DFT results

r2SCAN-D4//ωB97X-D3(BJ) run on gaseous AlH3(thf), name: trihydrido(tetrahydrofuran)aluminium (remark: not checked against measurements; the ion is at best metastable; a dipole-bound anion wouldn't show in this basis) finished: adiabatic electron affinity (anion is a weakly bound complex of fragments) = -0.27 eV
HSE run on zincite (ZnO), silicon dopant on a zinc site (remark: a further charge may be stable) finished: maximum stable charge state = 2 e, minimum stable charge q_min = 0.00 e